wurtzite AlN (0001) slab model (space group P63mc, 6 cation layers, no substrate), 2×2 cell, with 1 × (N³⁻ added on the positive face and N³⁻ taken off on the negative face) per 33 Å² cell | r²SCAN+rVV10 (remark: not checked against measurements) | surface excess stress parallel to the cell edge of length 6.20 Å (positive values indicate tension): -0.75 N/m | surface stress f⊥ (perpendicular to the 6.20 Å cell edge, positive for tension): -0.75 N/m | shear surface stress abs(f12) (axis 1 along the 6.20 Å lattice vector): 0.00 N/m